We ran DFT (r2SCAN) on SrHfB2O6 in #148 and found that its κph,a (300 K, r2SCAN BTE) is 5.73 W/m-K, its κ_lat,b (300 K, BTE, r2SCAN) is 5.73 W/m-K, its phonon thermal conductivity along the c axis at 300 K from r2SCAN Boltzmann transport calculations is 3.55 W/m-K, its Λ50 at 300 K (phonon BTE, r2SCAN) is 23.0 nm, its directionally averaged lattice thermal conductivity κl at 300 K for a monoisotopic composition (Peierls–Boltzmann equation, r2SCAN) is 5.06 W/m-K and its proportion of heat-carrying phonon scattering due to four-phonon interactions in an r2SCAN BTE calculation at 300 K is 8.1 %.